Relaxed structures from a DFT study of a Si dangling bond (backed by two C and one O) near the interface of SiO2 on 3C-SiC(001)

They can include metastable forms and reference structures, such as a clean host or a free molecule. Learned potentials proposed many of the starting structures, and made any amorphous part.

A reaction's end (C78H5O73Si115, net moment 1 μB), relaxed in r2SCAN:
271
Lattice="11.1075 0 0 0 11.1075 0 -0.1106 0.0159 25.7535" pbc="T T T"
O 9.445 8.051 0.021
O 4.948 9.18 0.015
Si 0.573 4.393 0.489
Si 7.914 4.891 0.543
Si 3.53 5.681 0.471
Si 5.772 7.909 0.608
Si 8.568 9.293 0.63
Si 2.721 1.549 0.664
Si 10.998 0.1 0.818
Si 6.729 0.924 0.779
Si 9.403 2.438 0.813
Si 5.197 3.308 0.8
Si 10.22 6.883 0.817
Si 1.495 8.859 0.76
Si 4.201 10.277 0.899
C 2.084 5.056 1.546
C 4.613 6.819 1.608
C 6.488 4.279 1.714
C 7.193 8.551 1.688
C 1.276 0.932 1.764
C 3.846 2.506 1.808
C 10.655 3.43 1.762
C 8.929 5.942 1.758
C 0.402 7.759 1.807
C 9.716 10.266 1.79
C 5.51 0.019 1.889
C 8.075 1.679 1.861
C 2.88 9.437 1.869
Si 2.936 3.827 2.783
Si 5.541 5.566 2.756
Si 1.276 6.397 2.769
Si 8.037 7.242 2.803
Si 3.761 8.08 2.816
Si 8.9 0.406 2.917
Si 4.67 1.288 2.949
Si 0.426 2.19 2.859
Si 7.263 3.008 2.892
Si 9.795 4.694 2.868
Si 10.605 8.996 2.893
Si 6.38 9.815 2.874
Si 2.077 10.736 2.924
C 10.228 1.298 3.942
C 4.236 4.709 3.866
C -0.013 5.562 3.908
C 6.773 6.415 3.912
C 2.521 7.228 3.916
C 9.323 8.103 3.928
C 5.069 8.944 3.918
C 3.369 0.446 4.007
C 5.959 2.164 3.98
C 1.687 3.021 3.951
C 8.529 3.858 3.977
C 0.785 9.858 3.97
C 7.637 10.657 3.992
Si 9.375 2.571 5.046
Si 5.081 3.446 5.02
Si 0.825 4.292 5.029
Si 7.646 5.144 5.024
Si 3.384 5.97 5.003
Si 10.214 6.835 5.007
Si 5.927 7.683 5.021
Si 1.66 8.539 5.012
Si 4.226 10.239 5.037
Si 11.058 0.024 5.054
Si 6.795 0.857 5.056
Si 2.521 1.737 5.061
Si 8.493 9.38 5.051
C 1.236 0.876 6.141
C 8.087 1.711 6.125
C 3.808 2.588 6.131
C 10.653 3.433 6.132
C 6.362 4.293 6.111
C 2.104 5.136 6.116
C 8.934 5.991 6.116
C 4.647 6.835 6.11
C 0.381 7.692 6.103
C 7.209 8.531 6.131
C 2.937 9.394 6.116
C 9.781 10.252 6.123
C 5.507 11.103 6.131
Si 8.935 0.425 7.21
Si 4.656 1.289 7.214
Si 0.387 2.15 7.232
Si 7.223 3.001 7.194
Si 2.948 3.86 7.217
Si 9.786 4.711 7.216
Si 5.504 5.564 7.202
Si 1.239 6.418 7.2
Si 8.08 7.265 7.219
Si 3.79 8.117 7.204
Si 10.644 8.975 7.204
Si 6.367 9.822 7.219
Si 2.085 10.687 7.215
C 3.363 0.44 8.31
C 10.208 1.274 8.304
C 5.952 2.145 8.285
C 1.669 3.011 8.319
C 8.501 3.842 8.295
C 4.225 4.718 8.295
C -0.035 5.572 8.306
C 6.785 6.404 8.294
C 2.501 7.282 8.295
C 9.377 8.127 8.304
C 5.071 8.973 8.3
C 0.802 9.832 8.305
C 7.666 10.676 8.298
Si 6.821 0.86 9.367
Si 2.515 1.73 9.409
Si 9.354 2.55 9.386
Si 5.092 3.431 9.366
Si 0.81 4.293 9.407
Si 7.637 5.12 9.378
Si 3.351 6 9.373
Si 10.23 6.856 9.406
Si 5.931 7.687 9.377
Si 1.646 8.558 9.403
Si 8.535 9.407 9.4
Si 4.215 10.259 9.389
Si 11.052 11.103 9.41
C 5.532 0.017 10.42
C 8.931 5.976 10.434
C 7.25 8.528 10.434
C 1.204 0.865 10.488
C 8.099 1.683 10.494
C 3.825 2.609 10.467
C 10.626 3.404 10.468
C 6.359 4.253 10.48
C 2.08 5.184 10.494
C 4.619 6.841 10.454
C 0.391 7.732 10.544
C 2.909 9.409 10.497
C 9.801 10.254 10.555
Si 4.699 1.302 11.504
Si 2.958 3.915 11.549
Si 9.753 4.685 11.51
Si 5.478 5.564 11.525
Si 8.097 7.239 11.525
Si 6.392 9.823 11.462
Si 0.364 2.146 11.591
Si 7.238 2.948 11.568
Si 1.223 6.449 11.646
Si 3.77 8.112 11.562
Si 2.06 10.72 11.58
Si 8.946 0.428 11.661
Si 10.65 8.988 11.703
C 3.404 0.482 12.536
C 6.774 6.408 12.542
C 5.105 8.996 12.501
C 1.705 3.016 12.569
C 8.476 3.843 12.625
C 10.999 5.533 12.595
C 7.63 10.609 12.63
C 5.985 2.089 12.691
C 4.21 4.763 12.699
C 9.357 8.035 12.736
C 10.186 1.331 12.844
C 2.502 7.29 12.834
C 0.807 9.923 12.836
Si 5.991 7.751 13.545
Si 4.252 10.281 13.515
Si 2.675 1.817 13.61
Si 0.789 4.256 13.596
Si 7.493 5.074 13.622
Si 6.638 0.617 13.731
Si 5.09 3.427 13.669
Si 9.964 6.552 13.774
Si 8.37 9.269 13.752
Si 9.431 2.801 13.851
Si 3.612 6.144 13.909
Si 1.863 8.769 13.878
Si 0.199 0.276 13.98
O 3.863 2.621 14.442
O 6.286 4.278 14.441
O 4.885 7.027 14.434
O 3.185 9.536 14.44
O 5.335 11.029 14.426
O 1.557 1.062 14.495
O 10.756 3.51 14.46
H 1.722 4.881 14.49
O 8.64 5.848 14.463
O 7.101 8.496 14.468
H 9.225 9.767 14.817
O 7.538 0.616 15.068
O 10.878 6.581 15.099
O 8.563 2.805 15.246
O 1.167 8.606 15.327
O 3.19 5.757 15.434
O 10.659 0.079 15.476
Si 7.886 1.686 16.209
Si 0.43 7.51 16.222
Si 10.538 0.766 16.949
Si 2.627 5.597 16.931
O 6.549 2.079 17.015
O 0.177 2.197 16.994
O 2.047 4.093 16.951
H 5.88 9.63 16.987
O 10.421 8.196 17.124
O 8.965 1.062 17.217
O 1.426 6.662 17.16
Si 1.146 3.129 17.87
O 5.917 9.599 17.946
O 5.687 4.281 17.989
O 3.678 5.872 18.127
O -0.06 10.922 18.148
O 6.065 6.939 18.194
Si 6.061 2.765 18.401
O 8.225 8.355 18.401
O 2.142 2.092 18.607
Si 9.74 7.885 18.552
Si 5.198 5.667 18.656
Si 6.648 8.367 18.691
O 9.793 6.287 18.838
O 0.314 4.098 18.87
O 4.781 2.012 19.095
O 7.359 2.794 19.366
O 10.521 8.815 19.648
Si 10.588 10.45 19.632
Si 3.285 2.178 19.735
Si 10.506 5.125 19.716
O 9.083 10.957 19.918
O 5.415 5.539 20.254
O 6.445 8.586 20.288
O 3.189 3.652 20.366
O 9.399 4.191 20.438
O 0.432 0.037 20.739
Si 8.137 3.217 20.72
O 0.293 5.985 20.756
O 6.643 0.042 20.891
O 2.83 1.168 20.918
O 1.996 8.258 20.89
O 4.28 9.742 21.098
Si 8.228 0.296 21.203
Si 5.882 9.749 21.267
O 2.822 5.914 21.409
Si 1.481 6.806 21.449
O 8.557 1.855 21.487
O 7.115 4.002 21.667
Si 5.906 5.048 21.713
Si 1.576 0.551 21.764
Si 3.183 4.402 21.788
Si 2.996 9.136 21.86
O 4.655 4.325 22.435
O 2.156 10.354 22.511
O 8.655 10.473 22.483
O 6.397 6.294 22.577
H 4.944 1.333 22.833
O 2.106 3.84 22.825
O 6.269 9.509 22.833
O 0.986 1.563 22.908
O 1.118 7.013 23.027
O 3.465 8.165 23.072
O 8.188 7.908 23.411
Si 7.785 9.483 23.434
H 4.665 1.04 23.456
Si 1.448 2.812 23.858
Si 7.139 6.768 23.909
Si 2.391 7.353 23.974
O 2.999 6.065 24.693
O 0.386 3.596 24.803
O 7.773 5.611 24.825
O 6.037 7.306 24.939
O 2.459 2.38 25.033
O 7.924 9.989 24.981
O 2.01 8.213 25.236
O 3.343 0.272 25.749
O 10.073 1.267 25.734
O 5.827 2.142 25.711
O 8.52 3.557 25.698
O 4.361 4.467 25.706
O 10.879 5.789 25.69
O 0.537 10.065 25.75

A reaction's end (C78H5O73Si115, net moment 1 μB), relaxed in r2SCAN:
271
Lattice="11.1075 0 0 0 11.1075 0 -0.1106 0.0159 25.7535" pbc="T T T"
O 3.463 0.259 -0.002
O 9.456 8.054 0.025
O 4.959 9.182 0.015
O 0.657 10.051 -0.002
Si 0.583 4.394 0.49
Si 7.925 4.894 0.545
Si 3.538 5.683 0.474
Si 5.782 7.911 0.608
Si 8.578 9.296 0.633
Si 2.731 1.552 0.666
Si 11.008 0.102 0.82
Si 6.739 0.927 0.78
Si 9.412 2.44 0.815
Si 5.207 3.312 0.802
Si 10.231 6.886 0.819
Si 1.506 8.861 0.761
Si 4.211 10.279 0.899
C 2.093 5.057 1.549
C 4.623 6.821 1.609
C 6.499 4.281 1.716
C 7.203 8.553 1.689
C 1.286 0.935 1.765
C 3.856 2.509 1.81
C 10.665 3.432 1.764
C 8.94 5.944 1.76
C 0.414 7.762 1.807
C 9.726 10.269 1.793
C 5.52 0.021 1.889
C 8.084 1.681 1.862
C 2.89 9.44 1.87
Si 2.946 3.829 2.785
Si 5.551 5.569 2.758
Si 1.286 6.4 2.771
Si 8.048 7.244 2.805
Si 3.772 8.083 2.817
Si 8.91 0.408 2.918
Si 0.436 2.192 2.861
Si 7.273 3.01 2.894
Si 9.806 4.696 2.87
Si 10.616 8.998 2.894
Si 6.39 9.817 2.874
Si 2.087 10.738 2.925
Si 4.68 1.29 2.951
C 10.238 1.3 3.944
C 4.246 4.712 3.868
C -0.003 5.565 3.91
C 6.783 6.418 3.913
C 2.531 7.23 3.918
C 9.334 8.106 3.929
C 5.079 8.946 3.919
C 3.379 0.448 4.008
C 5.969 2.167 3.982
C 1.697 3.023 3.954
C 8.539 3.86 3.979
C 0.796 9.861 3.971
C 7.647 10.66 3.994
Si 9.385 2.573 5.048
Si 5.091 3.449 5.022
Si 0.835 4.294 5.031
Si 7.656 5.147 5.026
Si 3.395 5.973 5.004
Si 10.224 6.838 5.009
Si 5.937 7.686 5.022
Si 1.671 8.541 5.013
Si 4.236 10.241 5.038
Si 11.069 0.027 5.056
Si 6.806 0.859 5.057
Si 2.531 1.74 5.062
Si 8.503 9.383 5.052
C 1.246 0.878 6.143
C 8.097 1.713 6.127
C 3.818 2.59 6.133
C 10.663 3.435 6.134
C 6.372 4.296 6.113
C 2.114 5.139 6.118
C 8.944 5.993 6.118
C 4.657 6.837 6.112
C 0.391 7.695 6.104
C 7.219 8.534 6.132
C 2.947 9.396 6.118
C 9.791 10.254 6.125
C 5.517 11.105 6.133
Si 8.945 0.427 7.211
Si 4.666 1.292 7.216
Si 0.397 2.152 7.234
Si 7.233 3.003 7.196
Si 2.958 3.863 7.218
Si 9.796 4.713 7.218
Si 5.514 5.567 7.203
Si 1.249 6.421 7.202
Si 8.09 7.267 7.221
Si 3.8 8.119 7.206
Si 10.654 8.978 7.205
Si 6.377 9.825 7.221
Si 2.095 10.69 7.217
C 3.373 0.442 8.312
C 10.218 1.277 8.306
C 5.962 2.147 8.287
C 1.679 3.014 8.321
C 8.511 3.844 8.297
C 4.235 4.72 8.296
C -0.025 5.574 8.308
C 6.795 6.406 8.296
C 2.511 7.284 8.297
C 9.387 8.129 8.306
C 5.08 8.975 8.302
C 0.812 9.835 8.307
C 7.676 10.678 8.3
Si 6.831 0.862 9.369
Si 2.525 1.733 9.411
Si 9.364 2.552 9.388
Si 5.102 3.434 9.367
Si 0.821 4.296 9.409
Si 7.647 5.122 9.38
Si 3.361 6.002 9.375
Si 10.24 6.859 9.408
Si 5.941 7.689 9.379
Si 1.656 8.56 9.406
Si 8.545 9.41 9.402
Si 4.225 10.261 9.391
Si 11.062 11.105 9.412
C 5.542 0.019 10.422
C 8.941 5.978 10.436
C 7.26 8.53 10.436
C 1.214 0.868 10.49
C 8.109 1.686 10.496
C 3.835 2.611 10.469
C 10.636 3.406 10.47
C 6.369 4.255 10.482
C 2.091 5.187 10.496
C 4.629 6.844 10.456
C 0.401 7.734 10.546
C 2.919 9.412 10.499
C 9.811 10.256 10.557
Si 4.709 1.305 11.506
Si 9.763 4.687 11.512
Si 5.487 5.566 11.527
Si 8.106 7.241 11.528
Si 6.401 9.826 11.464
Si 0.374 2.148 11.593
Si 7.247 2.95 11.569
Si 2.968 3.918 11.551
Si 1.233 6.452 11.648
Si 3.78 8.115 11.564
Si 2.07 10.723 11.582
Si 8.956 0.43 11.663
Si 10.66 8.99 11.705
C 3.414 0.485 12.538
C 6.784 6.411 12.544
C 5.115 8.998 12.503
C 1.714 3.018 12.571
C 8.486 3.846 12.626
C 11.009 5.535 12.597
C 7.641 10.611 12.631
C 5.995 2.091 12.693
C 4.22 4.766 12.702
C 9.367 8.038 12.738
C 10.195 1.334 12.846
C 2.512 7.292 12.837
C 0.816 9.927 12.838
Si 6.001 7.754 13.548
Si 4.262 10.284 13.518
Si 2.685 1.82 13.612
Si 0.799 4.258 13.598
Si 7.503 5.077 13.624
Si 6.648 0.619 13.732
Si 5.101 3.43 13.671
Si 9.975 6.555 13.776
Si 8.38 9.272 13.754
Si 9.44 2.803 13.853
Si 3.621 6.147 13.912
Si 1.873 8.773 13.88
Si 0.209 0.279 13.983
O 3.873 2.624 14.444
O 6.296 4.281 14.443
O 4.894 7.029 14.437
O 3.195 9.539 14.442
O 5.346 11.032 14.428
O 1.567 1.065 14.497
O 10.766 3.512 14.462
H 1.731 4.882 14.493
O 8.651 5.85 14.465
O 7.112 8.499 14.47
H 9.235 9.771 14.818
O 7.55 0.619 15.069
O 10.889 6.584 15.1
O 8.572 2.808 15.247
O 1.175 8.612 15.328
O 3.197 5.76 15.438
O 10.669 0.087 15.48
Si 7.895 1.689 16.21
Si 0.438 7.516 16.223
Si 2.635 5.604 16.935
Si 10.546 0.774 16.954
O 6.555 2.083 17.011
O 0.183 2.206 17.004
O 2.052 4.101 16.963
H 5.873 9.628 16.992
O 10.427 8.202 17.122
O 8.972 1.067 17.22
O 1.434 6.67 17.163
Si 1.15 3.139 17.883
O 5.685 4.277 18
O 5.91 9.592 17.951
O 3.686 5.881 18.13
O 6.082 6.932 18.192
O -0.05 10.928 18.152
Si 6.064 2.759 18.4
O 8.231 8.368 18.396
Si 9.744 7.892 18.549
O 2.143 2.104 18.624
Si 5.204 5.669 18.66
Si 6.654 8.364 18.691
O 9.791 6.292 18.833
O 0.317 4.109 18.883
O 4.785 1.997 19.087
O 7.362 2.787 19.364
O 10.526 8.819 19.646
Si 10.598 10.453 19.635
Si 3.298 2.174 19.742
Si 10.499 5.134 19.72
O 9.095 10.964 19.922
O 5.418 5.553 20.259
O 6.452 8.578 20.289
O 3.229 3.645 20.38
O 9.388 4.201 20.437
O 0.443 0.034 20.745
Si 8.132 3.219 20.72
O 0.273 6.002 20.765
O 6.653 0.035 20.888
O 2.842 1.162 20.924
O 1.996 8.263 20.894
O 4.291 9.739 21.104
Si 8.235 0.3 21.205
Si 5.894 9.742 21.267
O 2.806 5.91 21.39
Si 1.474 6.811 21.45
O 8.559 1.86 21.489
O 7.101 3.995 21.664
Si 5.911 5.063 21.718
Si 1.587 0.547 21.771
Si 3.191 4.41 21.793
Si 3.004 9.133 21.863
O 4.655 4.371 22.458
O 2.169 10.352 22.518
O 8.664 10.481 22.487
O 6.432 6.304 22.571
H 4.817 1.221 22.732
O 2.113 3.84 22.824
O 6.282 9.508 22.834
O 0.997 1.561 22.913
O 1.123 7.015 23.031
O 3.474 8.154 23.068
H 4.929 1.458 23.427
O 8.208 7.917 23.418
Si 7.798 9.489 23.438
Si 1.458 2.812 23.861
Si 7.159 6.775 23.911
Si 2.398 7.353 23.976
O 2.998 6.063 24.698
O 0.395 3.597 24.806
O 7.789 5.616 24.827
O 6.05 7.308 24.938
O 2.471 2.386 25.036
O 7.934 9.994 24.986
O 2.024 8.221 25.234
O 10.083 1.269 25.736
O 5.835 2.145 25.71
O 8.529 3.559 25.7
O 4.372 4.471 25.707
O 10.89 5.791 25.692

A reaction's end (C78H5O73Si115, net moment 1 μB), relaxed in r2SCAN:
271
Lattice="11.1075 0 0 0 11.1075 0 -0.1106 0.0159 25.7535" pbc="T T T"
O 9.446 8.055 0.021
O 4.949 9.185 0.014
Si 0.574 4.397 0.488
Si 7.914 4.895 0.543
Si 3.53 5.686 0.47
Si 5.772 7.913 0.608
Si 8.568 9.297 0.629
Si 2.721 1.554 0.664
Si 10.998 0.104 0.818
Si 6.73 0.929 0.779
Si 9.403 2.442 0.812
Si 5.198 3.312 0.799
Si 10.221 6.888 0.816
Si 1.495 8.863 0.76
Si 4.201 10.281 0.899
C 2.084 5.06 1.545
C 4.613 6.823 1.608
C 6.489 4.283 1.714
C 7.194 8.555 1.687
C 1.277 0.936 1.763
C 3.846 2.51 1.807
C 10.656 3.434 1.762
C 8.929 5.946 1.758
C 0.403 7.764 1.806
C 9.716 10.271 1.79
C 5.51 0.023 1.888
C 8.075 1.683 1.86
C 2.88 9.442 1.868
Si 2.937 3.832 2.782
Si 5.541 5.571 2.756
Si 1.276 6.402 2.768
Si 8.038 7.246 2.802
Si 3.762 8.085 2.815
Si 8.9 0.41 2.916
Si 4.67 1.292 2.949
Si 0.427 2.194 2.859
Si 7.264 3.012 2.891
Si 9.796 4.698 2.867
Si 10.605 9 2.892
Si 6.381 9.819 2.873
Si 2.077 10.74 2.923
C 10.228 1.302 3.942
C 4.236 4.714 3.865
C -0.013 5.566 3.907
C 6.773 6.42 3.911
C 2.521 7.232 3.916
C 9.323 8.107 3.928
C 5.069 8.948 3.917
C 3.369 0.45 4.006
C 5.96 2.169 3.979
C 1.688 3.026 3.951
C 8.529 3.862 3.976
C 0.785 9.863 3.969
C 7.637 10.662 3.992
Si 9.375 2.575 5.045
Si 5.082 3.451 5.02
Si 0.826 4.296 5.028
Si 7.646 5.149 5.024
Si 3.385 5.974 5.002
Si 10.214 6.839 5.007
Si 5.927 7.687 5.02
Si 1.661 8.543 5.011
Si 4.226 10.243 5.036
Si 11.059 0.029 5.054
Si 6.796 0.861 5.055
Si 2.522 1.742 5.06
Si 8.494 9.385 5.05
C 1.236 0.88 6.14
C 8.088 1.715 6.124
C 3.808 2.592 6.13
C 10.653 3.437 6.131
C 6.363 4.298 6.111
C 2.104 5.141 6.116
C 8.934 5.995 6.116
C 4.648 6.839 6.109
C 0.381 7.697 6.102
C 7.21 8.536 6.13
C 2.938 9.398 6.116
C 9.782 10.256 6.122
C 5.507 11.107 6.13
Si 8.935 0.429 7.209
Si 4.657 1.294 7.213
Si 0.387 2.154 7.231
Si 7.224 3.005 7.194
Si 2.948 3.864 7.216
Si 9.787 4.715 7.215
Si 5.504 5.569 7.201
Si 1.24 6.423 7.199
Si 8.08 7.269 7.219
Si 3.79 8.121 7.204
Si 10.644 8.98 7.203
Si 6.367 9.827 7.218
Si 2.085 10.692 7.214
C 3.363 0.444 8.309
C 10.209 1.278 8.304
C 5.953 2.149 8.284
C 1.669 3.016 8.319
C 8.501 3.846 8.294
C 4.225 4.722 8.294
C -0.035 5.576 8.305
C 6.785 6.408 8.294
C 2.501 7.286 8.295
C 9.377 8.131 8.303
C 5.071 8.977 8.3
C 0.803 9.836 8.304
C 7.667 10.68 8.297
Si 6.821 0.864 9.366
Si 2.515 1.734 9.408
Si 9.354 2.554 9.385
Si 5.093 3.435 9.365
Si 0.811 4.298 9.406
Si 7.637 5.124 9.377
Si 3.351 6.004 9.372
Si 10.231 6.86 9.405
Si 5.932 7.691 9.376
Si 1.646 8.562 9.403
Si 8.536 9.411 9.399
Si 4.215 10.263 9.388
Si 11.052 11.107 9.409
C 5.533 0.021 10.419
C 8.931 5.98 10.433
C 7.25 8.532 10.433
C 1.204 0.87 10.488
C 8.1 1.687 10.493
C 3.826 2.613 10.466
C 10.627 3.408 10.467
C 6.36 4.257 10.479
C 2.081 5.189 10.493
C 4.62 6.845 10.453
C 0.392 7.736 10.544
C 2.909 9.414 10.497
C 9.801 10.258 10.554
Si 4.699 1.306 11.504
Si 2.959 3.92 11.548
Si 9.753 4.689 11.509
Si 5.478 5.568 11.524
Si 8.097 7.243 11.525
Si 6.392 9.828 11.461
Si 0.365 2.15 11.59
Si 7.238 2.952 11.567
Si 1.224 6.454 11.645
Si 3.77 8.116 11.561
Si 2.06 10.724 11.579
Si 8.947 0.432 11.661
Si 10.651 8.992 11.702
C 3.405 0.487 12.535
C 6.774 6.413 12.541
C 5.106 9 12.5
C 1.705 3.021 12.568
C 8.476 3.847 12.624
C 10.999 5.537 12.594
C 7.631 10.613 12.629
C 5.985 2.093 12.69
C 4.211 4.767 12.698
C 9.358 8.04 12.735
C 10.186 1.336 12.843
C 2.503 7.294 12.834
C 0.807 9.927 12.835
Si 5.991 7.756 13.544
Si 4.252 10.286 13.515
Si 2.675 1.821 13.61
Si 0.79 4.261 13.596
Si 7.494 5.079 13.621
Si 6.638 0.621 13.73
Si 5.091 3.432 13.668
Si 9.965 6.556 13.773
Si 8.37 9.273 13.752
Si 9.431 2.805 13.85
Si 3.613 6.148 13.908
Si 1.864 8.773 13.877
Si 0.2 0.28 13.979
O 3.864 2.625 14.441
O 6.287 4.282 14.44
O 4.885 7.031 14.433
O 3.185 9.541 14.439
O 5.336 11.034 14.425
O 1.557 1.066 14.494
O 10.757 3.514 14.459
H 1.721 4.886 14.489
O 8.641 5.852 14.463
O 7.102 8.501 14.467
H 9.225 9.772 14.816
O 7.539 0.621 15.068
O 10.878 6.585 15.098
O 8.563 2.809 15.245
O 1.169 8.61 15.326
O 3.192 5.759 15.433
O 10.66 0.082 15.475
Si 7.887 1.69 16.209
Si 0.431 7.513 16.221
Si 10.54 0.77 16.948
Si 2.63 5.6 16.93
O 6.551 2.083 17.016
O 0.18 2.2 16.992
O 2.05 4.096 16.95
H 5.883 9.634 16.988
O 10.423 8.199 17.125
O 8.967 1.066 17.216
O 1.428 6.664 17.159
Si 1.149 3.132 17.869
O 5.92 9.603 17.947
O 5.69 4.285 17.988
O 3.68 5.876 18.126
O -0.059 10.925 18.147
O 6.068 6.943 18.195
Si 6.064 2.769 18.401
O 8.228 8.359 18.402
O 2.145 2.096 18.606
Si 9.743 7.889 18.553
Si 5.2 5.671 18.655
Si 6.651 8.371 18.692
O 9.795 6.29 18.84
O 0.316 4.102 18.868
O 4.783 2.017 19.096
O 7.361 2.799 19.366
O 10.524 8.82 19.649
Si 10.59 10.454 19.631
Si 3.287 2.183 19.735
Si 10.509 5.128 19.715
O 9.085 10.961 19.917
O 5.417 5.541 20.253
O 6.447 8.59 20.289
O 3.189 3.657 20.365
O 9.403 4.195 20.438
O 0.434 0.043 20.738
Si 8.14 3.222 20.72
O 0.298 5.988 20.755
O 6.645 0.046 20.891
O 2.832 1.173 20.919
O 1.999 8.262 20.889
O 4.282 9.748 21.098
Si 8.23 0.3 21.203
Si 5.884 9.754 21.267
O 2.826 5.919 21.411
Si 1.485 6.81 21.448
O 8.559 1.859 21.487
O 7.119 4.008 21.667
Si 5.908 5.052 21.712
Si 1.578 0.556 21.764
Si 3.186 4.406 21.788
Si 2.998 9.141 21.86
O 4.657 4.327 22.434
O 2.157 10.359 22.51
O 8.656 10.476 22.483
O 6.398 6.298 22.577
H 4.943 1.337 22.836
O 2.108 3.845 22.825
O 6.27 9.515 22.833
O 0.987 1.568 22.907
O 1.12 7.018 23.026
O 3.466 8.171 23.072
O 8.189 7.912 23.41
Si 7.786 9.487 23.434
H 4.663 1.042 23.457
Si 1.449 2.816 23.858
Si 7.14 6.773 23.909
Si 2.393 7.358 23.973
O 3.001 6.069 24.692
O 0.386 3.601 24.802
O 7.774 5.615 24.824
O 6.037 7.31 24.939
O 2.459 2.384 25.033
O 7.925 9.993 24.981
O 2.009 8.216 25.235
O 3.344 0.277 25.749
O 10.074 1.271 25.733
O 5.827 2.146 25.71
O 8.52 3.562 25.698
O 4.362 4.471 25.705
O 10.879 5.794 25.69
O 0.538 10.069 25.749
